## w-aluminium nitride(10-10) slab, 8.1 Å film
DFT (r2SCAN) results
average nearest-neighbor distance ⟨dNN⟩: 1.817 Å
film thickness measured between the outermost atomic centers: 6.168 Å
minimum nearest-neighbour distance: 1.760 Å